Calculated properties

Calculations on the (100) surface of Sr2Ti2Bi2OF2 (space group I4/mmm) (4.1 Å film) with HISS+SOC (remark: doubtful: this k-mesh is coarse for a metal) yield an electron affinity of 3.11 eV. Calculations on a W_Sc center in Cl1 H1 Sc1 (space group R3̄m) (1 of 8 replaced) with SG4 (remark: doubtful: it includes the strain energy of another functional's geometry) yield a ΔE_sub of 5.18 eV. Calculations on a neutral In vacancy (11-fold site) in Zr2In9 (space group P-3) (33-atom cell, In-rich) with DFT (PBEsol) (remark: doubtful) yield a formation energy of 0.48 eV. With DFT (PBEsol), we obtain for a two-dimensional crystal of Bi2 S1 Se2 (remark: doubtful) an electron affinity of 5.39 eV. Calculations on a Pb_Ga center in Al3 Ga2 Sn1 Sr5 (space group P6̄m2) (1 of 6 replaced) with HSE06 hybrid DFT yield an electronic DOS in a window of about ±0.4 eV centered on the Fermi energy of 0.273 states/eV per atom. Calculations on a (001) slab of Pt4 Ta1 (space group I4/m) (slab thickness = 11.7 Å) with r²SCAN+SOC (remark: doubtful: it includes the strain energy of another functional's geometry) yield a surface formation energy of 2.33 J/m². With DFT (PBEsol), we obtain for a neutral Pd-on-Co antisite (site 1 of 2) in Fe6Co4PdNi (space group P2/m) (24-atom cell) an avg. 1NN radial relaxation around the defect (+ outward, − inward) of 0.039 Å and a maximum displacement of a host atom from its unrelaxed position of 0.103 Å. Calculations on Cd3HgSe2S2 (space group Amm2) with Stillinger-Weber (force field) yield a transverse sound velocity v_t of the polycrystalline aggregate of 2.307 km s⁻¹ and a Θ_D (elastic) of 256.8 K.